First-principles data

* largely disordered Mo3La on amorphous ZrO2 with 7 O/nm² between them: r²SCAN (remark: a learned potential made the glass) work function of the metal surface exposed by separating the interface 2.915 eV
* PbZr0.25Ge0.75O3/PbTiO3 on PbTiO3(001): a dielectric-dependent hybrid with spin–orbit coupling (remark: this method failed a lab check: barrier for electrons) CBM of PbTiO$_{3}$ relative to PbZr$_{0.25}$Ge$_{0.75}$O$_{3}$ -0.405 eV
* AlGaN (Al content 87.5%)/AlGaN (Al content 62.5%) heterojunction, pseudomorphic on AlN(0001): HSE06 with spin–orbit coupling CBM of Al$_{0.625}$Ga$_{0.375}$N relative to Al$_{0.875}$Ga$_{0.125}$N -0.386 eV, calculated band gap of Al$_{0.875}$Ga$_{0.125}$N 5.327 eV, calculated band gap of Al$_{0.625}$Ga$_{0.375}$N 4.692 eV
* crystalline HfTa on amorphous HfSiO4 with 7 O/nm² between them: r2SCAN with HSE06 band edges (remark: a learned potential made the glass; doubtful) Φ$_{Bp}$ 4.852 eV
* P21/c HfO2(10-1) on Fm-3m AgBr(110): r2SCAN+rVV10 work of interfacial separation 0.92 J/m2, shortest distance across the interface 2.08 Å, interface dipole -0.79 eV
* CdSTe (Te content 12.5%)/MgSSe (Se content 56.25%) heterojunction, pseudomorphic on InP(001): HSE06 with spin–orbit coupling CBM of MgS$_{0.4375}$Se$_{0.5625}$ relative to CdS$_{0.875}$Te$_{0.125}$ 1.293 eV, VBM of CdS$_{0.875}$Te$_{0.125}$ relative to MgS$_{0.4375}$Se$_{0.5625}$ 0.810 eV, calculated band gap of CdS$_{0.875}$Te$_{0.125}$ 1.626 eV, calculated band gap of MgS$_{0.4375}$Se$_{0.5625}$ 3.729 eV
* W(110) on BeO(10$\bar{1}$0): r2SCAN+rVV10 (remark: this method failed a lab check: a work of adhesion's change between two substrates) work of separation (WoS) 1.14 J/m2, adhesion work (no more than twice the surface energy of the metal) 1.14 J/m2, wetting angle θ 135 °
* Cu(001) on corundum-type In$_{2}$O$_{3}$(11$\bar{2}$0): r2SCAN+rVV10 (remark: this method failed a lab check: a work of adhesion's change between two substrates) work of separation (WoS) 1.72 J/m2, adhesion work (no more than twice the surface energy of the metal) 1.72 J/m2, wetting angle θ 99 °
* hexagonal BN(0001) with a tetragonal Mo$_{2}$N(001) overlayer: r2SCAN+rVV10 (remark: this method failed a lab check: work of separation) work of interfacial separation 0.71 J/m2
* ScRu on InAs(110): r²SCAN specific interfacial energy -0.61 J/m2
* amorphous Lu$_{0.7}$Ga$_{0.3}$O$_{1.09}$N$_{0.27}$/Si: r²SCAN (remark: a learned potential made the glass; this method failed its lab check) ρ (insulator) 8.385 g/cm3, optical dielectric constant of the insulator 4.072
* HfSi$_{2}$/Si(110) interface, with Sr segregated at the interface: r²SCAN specific interfacial energy 0.77 J/m2
* bixbyite Gd$_{2}$O$_{3}$(110) with a cubic ZrIr$_{3}$(110) overlayer: r2SCAN+rVV10 shortest distance across the interface 2.02 Å, interface dipole 2.47 eV
* Fm-3m GeTe(100) on P-4m2 AlInP2(100) [zincblende (110)]: r2SCAN+rVV10 work of interfacial separation 0.73 J/m2, shortest distance across the interface 2.42 Å, interface dipole -0.99 eV
* LaGe/3C-SiC(110) interface: r2SCAN with HSE06 band edges (remark: this method failed its lab check) Φ$_{Bn}$ 0.75 eV, Φ$_{Bp}$ 1.47 eV
* tetragonal InGaP$_{2}$(001) [zincblende (100)] with a hexagonal SrPd$_{5}$(10$\bar{1}$0) overlayer: r2SCAN+rVV10 (remark: this method failed a lab check: work of separation) work of interfacial separation 2.82 J/m2